Within r2SCAN+rVV10, Sr4Sb3 (space group I-43d) is found to have a mean Bader charge (Sr) of 1.37 e and a mean Bader charge (Sb) of -1.83 e. monoclinic RuAu3Zn6 (space group P2_1/m, monoclinic) was studied in r2SCAN, where its states at the Fermi level equals 0.31 per eV per atom.